tetragonal copper indium gallium selenide Cu₂InGaSe₄ (I4̄2m), under uniaxial strain of +1.5% in the [001] direction by GGA-PBE => average Poisson strain -0.562 %
hexagonal zirconium molybdenum nitride ZrMoN₂ (P6̄m2), under uniaxial strain of -1% in the [11̄00] direction by GGA-PBE => average Poisson strain 0.317 %
rhombohedral ordered CdS₀.₂Te₀.₈ (R3m), under uniaxial strain of +1.6% in the [112̄0] direction by GGA-PBEsol => average Poisson strain -0.551 %
LaYSc2O6 (P-6m2), +1% uniaxial strain along [1-100] by GGA-PBE => average Poisson strain -0.342 %
Pb3ZrTi2O9 (P4mm), +1% uniaxial strain along [110] by GGA-PBE => average Poisson strain -0.801 %
Sr3HfTiO7 (I4mm), -1.5% uniaxial strain along [001] by GGA-PBEsol => average Poisson strain 0.344 %
rhombohedral zirconium rhodium bismuth antimonide Zr₂Rh₂BiSb (R3m), under uniaxial strain of +0.5% in the [0001] direction by GGA-PBE => average Poisson strain -0.152 %
Pt6InBi (P4/mmm), +1.5% uniaxial strain along [001] by GGA-PBE => average Poisson strain -0.593 %